Computed values

PtNi2Cu2Al5 (P3m1) | DFT (r2SCAN) | N(E) within ~0.4 eV of E_F 0.297 states/eV per atom
PbSi5Ge6 (P3m1), Bi(Si) (site 3 of 5), 20% Bi | DFT (r2SCAN) | N(E) within ~0.4 eV of E_F 0.173 states/eV per atom
tungsten cobalt nickel silicide (WCo2Ni2Si7) (R3m), Ga(Si) (next to 1 Co, 3 Ni, 3 Si and 3 W), 4.76% Ga | DFT (PBEsol) | N(E) within ~0.4 eV of E_F 0.311 states/eV per atom
Ta (Im-3m), Zr substituting for Ta, 3.12% Zr | DFT (PBEsol) | N(E) within ~0.4 eV of E_F 1.288 states/eV per atom
TiSnS3Te (P3m1), Sb(Te), 1 in 4 | DFT (LDA) | N(E) within ~0.4 eV of E_F 0.291 states/eV per atom
Be4MnRu (P63mc), neutral Be-on-Ru antisite, 36-atom cell | DFT (PBE) | N(E) within ~0.4 eV of E_F 0.415 states/eV per atom | spin polarisation of the electronic states near the Fermi level 17.01 % | net magnetic moment of the simulation cell (spin only) 16.91 μB | maximum local spin moment 2.718 μB
rutile MoO2 (P42/mnm), neutral H interstitial, 24-atom cell | DFT (PBE) (remark: doubtful) | N(E) within ~0.4 eV of E_F 0.948 states/eV per atom | spin polarisation of the electronic states near the Fermi level 1.69 % | net magnetic moment of the simulation cell (spin only) 3.967 μB | maximum local spin moment 1.562 μB
NbRuCuAl (Pmmm) | BLYP | N(E) within ~0.4 eV of E_F 0.559 states/eV per atom
MnFeCo6 intermetallic (Pmm2), Ru(Co) (site 5 of 6), 1 in 24 | DFT (PBE) (remark: doubtful) | N(E) within ~0.4 eV of E_F 1.276 states/eV per atom | spin polarisation of the electronic states near the Fermi level -22.75 % | net magnetic moment of the simulation cell (spin only) 33.49 μB | maximum local spin moment 2.446 μB
HfTaNb2N4 (P3m1), neutral Nb vacancy (site 2 of 2), 32-atom cell | r2SCAN+rVV10 | N(E) within ~0.4 eV of E_F 0.270 states/eV per atom
Pt4Si3Ge (Pm), Bi substituting for Si (site 3 of 3), under -3% of biaxial strain in the (001) plane (on the ordered crystal's own axes), 16.7% Bi | DFT (PBE) | N(E) within ~0.4 eV of E_F 0.378 states/eV per atom
palladium platinum aluminum germanide (Pd3PtAl3Ge) (R3) | PW91 | N(E) within ~0.4 eV of E_F 0.222 states/eV per atom
bcc Fe (Im-3m) | DFT (LDA) | N(E) within ~0.4 eV of E_F 0.994 states/eV per atom | spin polarisation of the electronic states near the Fermi level 32.52 % | maximum local spin moment 2.196 μB; vs expt.: ordered moment = 2.2 μB (bcc, for Fe, 0 K, neutron diffraction)
TaGeSi (P3212), Al(Si), 11.1% Al | DFT (PBEsol) | N(E) within ~0.4 eV of E_F 0.305 states/eV per atom
lanthanum niobium germanide (LaNbGe3) (P63/mmc) | DFT (PBEsol) | N(E) within ~0.4 eV of E_F 0.406 states/eV per atom | G_Hill 66.31 GPa | polycrystalline Young's modulus (Hill) 164.2 GPa | C11 193.2 GPa | C12 62.52 GPa | C13 60.52 GPa
Ge5C3 (Cm), As(C) (site 2 of 3), 16.7% As | DFT (PBEsol) | N(E) within ~0.4 eV of E_F 0.195 states/eV per atom